When CsLaSSe [R3m] is calculated with DFT (PBEsol), the Debye temperature ΘD from the average sound velocity is 212.5 K.
We ran CHGNet 0.3.0 (machine-learned potential) on CsNdS2 [P63/mmc] ((0001) plane strained biaxially by +1.5%) and found that its volume per atom is 32 Å3/atom.
We ran PBEsol on HSE06 bands with spin–orbit coupling on ZnHfN2 [P3m1] (5 GPa) and found that its directionally averaged electron mobility at 300 K is 25.29 cm² V⁻¹ s⁻¹, its ab-plane electron mobility μe at T = 300 K is 31.59 cm² V⁻¹ s⁻¹, its mobility of electrons parallel to the c axis at T = 300 K is 12.70 cm² V⁻¹ s⁻¹, its directionally averaged hole mobility at 300 K is 139.8 cm² V⁻¹ s⁻¹, its μh (⊥ c, 300 K) is 174.0 cm² V⁻¹ s⁻¹ and its 300 K hole mobility along the crystallographic c axis is 71.50 cm² V⁻¹ s⁻¹.
We ran DFT (PBEsol) on Zn3S2Te [Imm2] and found that its formation energy is -0.6 eV per atom.
When Ti2N2O [Cmc21] is calculated with GAM, the average electron effective mass is 1.00 m_e.
When RaBaSrSe3 [C2/m] is calculated with DFT (PBEsol) (remark: doubtful: it relaxed to a cell whose proportions differ from the given one's by over 8%), the orientationally averaged effective hole mass (harmonic average) is 0.439 m_e, the shear modulus (VRH average) is 23.20 GPa, the polycrystalline Young's modulus (Hill) is 58.38 GPa, the frequency of the highest optical mode at Γ in the computed cell is 163.1 cm⁻¹, the mixing enthalpy with respect to P-3m1 RaSr2Se3 and P-3m1 RaBa2Se3 is 9.783 meV per atom and the Poisson's ratio from the Hill-averaged bulk and shear moduli is 0.258.
We ran r²SCAN+D3(BJ)-ATM on TiMo5Si4 [P4/mmm] and found that its formation energy is -0.1 eV per atom.
When SrCaAsI [R3m] is calculated with HSE12s, the computed VBM–CBM gap is 2.2 eV.
When YTaN2 [P63/mmc] is calculated with DFT (r2SCAN) (remark: without LO-TO splitting), the ω_max(Γ) is 672 cm⁻¹.
When HfScAu8Zn2 [P-1] (at 3 GPa) is calculated with DFT (r2SCAN), the distance from Zn to its farthest first-shell neighbor is 3.305 Å and the volume change is -2.056 %.
We ran MACE-MPA-0 (machine-learned potential) on LuZrN2 [R-3m] and found that its lowest zone-centre optic mode frequency (negative when imaginary) is 122.7 cm⁻¹.
When TiAuGa2 [P4/mmm] is calculated with hybrid DFT (HSE06), the mean density of states in a window of roughly ±0.4 eV centred on EF is 0.386 states/eV per atom and the frequency of the highest optical mode at Γ in the computed cell is 258.1 cm⁻¹.